Calculations on a (110)-oriented V2WRh surface [P4/mmm] (4.3-Å-thick slab) with r2SCAN+SOC yield an electron work function of 4.5 eV. With DFT (PBEsol), we obtain for a (10-10)-oriented PtNi2Al3 surface [P-3m1] (7.2-Å-thick slab) an electron work function of 4.6 eV. Calculations on the (110) surface of NbV4Fe5 [P4/mmm] (5.9 Å film) with DFT (PBEsol) yield an electron work function of 4.7 eV. With DFT (PBEsol), we obtain for a (110)-oriented Co2AlSi surface [Fm-3m] (3.9-Å-thick slab) an electron work function of 5.0 eV. With r2SCAN meta-GGA, we obtain for the (110) surface of TaNbCrFe [P4mm] (6.5 Å film) an electron work function of 4.6 eV. With AM05, we obtain for a (001)-oriented Mn2Ni4Zn3 surface [C2/m] (14.7-Å-thick slab) an electron work function of 3.8 eV. With PBEsol+SOC, we obtain for a (110)-oriented TaNbMoMn surface [P4mm] (6.6-Å-thick slab) an electron work function of 4.7 eV. Calculations on a (110)-oriented PtNi2CuAl4 surface [P4mm] (10.3-Å-thick slab) with SG4 yield an electron work function of 4.7 eV. With r2SCAN meta-GGA, we obtain for a (10-10)-oriented YPd2Si surface [P6_3/mmc] (14.7-Å-thick slab) an electron work function of 3.5 eV. With r2SCAN meta-GGA, we obtain for a (10-10)-oriented YRhZn surface [P-62m] (6.1-Å-thick slab) an electron work function of 3.3 eV. Calculations on a (11-20) film of PtNiO2 (about 7 Å thick (on the ordered crystal's own axes), with Cr for the outermost Ni) with DFT (PBEsol) yield an electron work function of 4.2 eV. Calculations on a slab model of the (110) surface of Pd2AgGa (thickness ~8 Å, Cu replacing the outermost Ag atoms) with DFT (PBEsol) yield an electron work function of 4.7 eV.